Simulation summary

Task: estimate the r²SCAN result for an O atom (bonded to 2 Ga and 1 Zn; 3.95 Å from the defect) at interstitial H (charge -1; as a hydroxyl; nearest metals Zn at 2.4 Å, Ga at 2.5 Å, In at 2.6 Å, In at 2.7 Å and Zn at 3.0 Å) in amorphous InGaZnO4 cooled from the melt at 3 K/ps (remark: not checked against measurements; a learned potential made the glass; it may ionize in a larger cell; metals trap two of the electrons, and in HSE06 such forms are almost never as stable as charge +1; includes a lasting rearrangement of the glass; without the cell's charged background, about 0.2 eV higher per unit of positive charge; with the core hole its sign may differ).
Answer: O 1s binding energy shift in the initial-state approximation, relative to the O mean in the pristine film 0.26 eV and O 1s BE shift (initial state only, same atom, defective minus pristine) 0.40 eV